Calculated properties

Q: What does r2SCAN, from the Fermi surface give for ScNb4C5 in I4/m?
A: The ⟨ħω_p⟩ is 5.06 eV.

Q: What does HSE06, of the electrons alone, at long wavelengths give for tantalum oxide trifluoride (TaOF3) in Cmcm?
A: The birefringence is 0.362 and the refractive index (RI) is 1.546.

Q: What does DFT (PBE) give for Zr3CON in Imm2?
A: The ρ_calc is 6.98 g cm⁻³, the energy relative to competing phases is 14 meV/atom, the cohesive energy is 7.56 eV/atom and the total DOS at the Fermi energy is 0.34 per eV per atom.

Task: estimate the r2SCANh result for Tl2BaO2 in R-3m.
Answer: net magnetization 0.0 μB/atom

Task: estimate the PET-MAD result for Li2SeCl6 in P1 (temperature: 400).
Answer: mean αL (300–400 K) from uMLIP molecular dynamics 63.9 ppm/K and thermal expansion anisotropy (max − min over the cell axes) from 300 K to 400 K in MD with a universal interatomic potential 24.5 ppm/K

Task: estimate the r2SCAN meta-GGA result for tungsten telluride (WTe2) in P-6m2.
Answer: maximum eigenvalue of the hole effective-mass tensor 3.28 mₑ, vertical energy spacing from the valence band edge to the next band below 2.51 eV, closest approach in energy of the next band to the lowest conduction band in the vicinity of the CBM 0.78 eV, minimum splitting between the top two valence bands near the VBM 1.75 eV and r²SCAN mean in-plane hole mass 0.49 mₑ

Q: What does r2SCAN meta-GGA give for MgAuIn in P-62m?
A: The energy width of the hyperbolic regime is 0.00 eV, the CIELAB chroma C*ab is 1, the lightness L* is 89, the CIELAB red–green component is 0.00, the b* color value (+ yellow, − blue) is -1 and the minimum ħω_p over polarizations is 6.40 eV.

Q: What does r2SCAN, for the best-conducting or the mean polarisation give for BaNiSn2 in Cmcm?
A: The lowest plasmon energy (best-conducting or mean polarization) is 11.42 eV.

Task: estimate the r2SCAN, from the optical spectrum result for CaAu2 in P6/mmm.
Answer: plasma frequency of the conduction electrons 5.96 eV

Task: estimate the r2SCAN+D4 result for zirconium nitride iodide (ZrNI) in R-3m.
Answer: DOS effective mass of electrons mde 2.77 mₑ, closest approach in energy of the next band to the lowest conduction band in the vicinity of the CBM 1.23 eV, electron effective mass in the lightest direction 0.57 mₑ, interband spacing to the next-higher band at the electron band edge 1.28 eV, valence-band DOS effective mass 1.65 mₑ and minimum splitting between the top two valence bands near the VBM 0.00 eV

Q: What does HSE06 with spin-orbit coupling give for AgSb2Se3Cl in P21/m?
A: The minimum direct gap minus fundamental gap from HSE06 with spin-orbit coupling is 0.15 eV and the decrease in the HSE06 bandgap on including SOC is 0.08 eV.

Task: estimate the HSE06 hybrid DFT result for PbGa2O4 in Ama2.
Answer: formation energy -1.7 eV/atom

Q: What does vdW-DF-cx give for PbSnS2 in Pmn2_1?
A: The ρ_calc is 6.46 g cm⁻³ and the energy relative to competing phases is 27 meV/atom.
As measured, PbSnS2 (teallite, Pnma) has a density of 6.36 g/cm³ (measured specific gravity).

Task: estimate the r2SCAN meta-GGA result for Lu2Y3Si3 in P6_3/mcm.
Answer: net magnetization 0.0 μB/atom

Task: estimate the r2SCAN+rVV10 result for BiNbS2 in P-6m2.
Answer: ρ_calc 7.02 g cm⁻³, energy relative to competing phases 8 meV/atom, cohesive energy 4.84 eV/atom and total DOS at the Fermi energy 0.16 per eV per atom

Q: What does r2SCAN+rVV10 give for double perovskite Cs2AgAuCl6 in I4/mmm?
A: The net magnetization is 0.0 μB/atom.

Q: What does G₀W₀@r2SCAN (with r2SCAN's spin-orbit coupling added) give for YBiSb2O8 in C2?
A: The calculated minimum direct band gap (G0W0+SOC) is 4.38 eV and the calculated offset of the smallest direct gap above the band gap in G0W0 with SOC is 0.09 eV.

Task: estimate the r2SCAN+rVV10 result for BaLa7Bi8 in Fm-3m.
Answer: cell volume per atom 37 Å³ per atom

Q: What does r2SCAN+rVV10 give for Ti2AlB2 in P63/mmc?
A: The ρ_calc is 4.01 g cm⁻³, the energy relative to competing phases is 20 meV/atom, the cohesive energy is 6.07 eV/atom and the total DOS at the Fermi energy is 0.31 per eV per atom.

Q: What does r2SCAN+rVV10 with independent particles and HSE06's gap, at long wavelengths give for BaCu2S2 in Pnma?
A: The long-wavelength birefringence in the independent-particle approximation is 0.180 and the index of refraction n(λ → ∞) at the independent-particle level is 2.72.

Task: estimate the HSE06 hybrid DFT result for Rb2Al2As2O7 in P-3m1.
Answer: calculated smallest direct gap 5.70 eV

Task: estimate the r2SCAN with independent particles and HSE06's gap result for Hg3TiMoO2F8 in P-1.
Answer: ion-clamped dielectric constant within the independent-particle approximation (IPA) 4.03, reciprocal dispersive power 7.3, polarization-dependent absorption edge shift 0.08 eV, theoretical maximum solar cell efficiency for a film 500 nm thick 2.6 % and absorption coefficient at 589 nm 0.00 per μm

Q: What does r2SCAN meta-GGA give for K2In2SiS4 in P21?
A: The calculated VBM–CBM gap is 2.1 eV.

Q: What does r2SCAN meta-GGA give for K3Pd7B2 in R-3m?
A: The transport spin polarization (negative if minority spins dominate) is 0.0 %, the minimum plasma frequency over all directions is 2.66 eV, the free-carrier plasma frequency along the direction where it is highest is 3.45 eV, the resistivity scaling figure of merit ρ0 × λ is 29.0 10⁻¹⁶ Ω m², the best-axis ρλ product is 26.4 10⁻¹⁶ Ω m² and the product of bulk resistivity and mean free path along the least favourable axis is 36.3 10⁻¹⁶ Ω m².